Compound; Symmetry; Case; Method; Remark; Energy of substitution [eV]
MgHgSi2As4; No. 82; Sn incorporated on the As sublattice (SnAs), substitution level 1/20; MS-PBEl; doubtful: it includes the strain energy of another functional's geometry; 1.6
Zr2Ni2GeSb; No. 43; Ta incorporated on the Zr sublattice (TaZr), substitution level 1/8; r2SCAN+rVV10+SOC; doubtful: it includes the strain energy of another functional's geometry; 2.2
cobalt nickel gold nitride (CoNi2AuN); No. 10; O incorporated on the N sublattice (ON), substitution level 1/6; GGA-PBEsol; -; -0.8
InGaBAs3; No. 44; Al incorporated on the In sublattice (AlIn), substitution level 1/5; HSE; -; -0.9